First-principles data

Calculations on a surface Al atom (bonded to F and 4 O, and to C of the adsorbate; 1.8 Å below the adsorbate-free surface's top heavy atom) beside intact adsorbed CO on F/a-Al<sub>2</sub>O<sub>3</sub> at 7.2 F atoms nm⁻² (surface coverage 0.90 nm⁻²) with HSE06 ΔSCF on r²SCAN+rVV10 geometries (remark: its lab check passed, but had no case like this; one small patch, and a learned potential made the glass; the surface is metastable, as it has a lower form; its calibration, in a metal, may not carry over) yield an E<sub>B</sub>(Al 2p3/2) (adsorbate-free surface E<sub>vac</sub> = 0, calibrated to one experimental line) of 82.00 eV.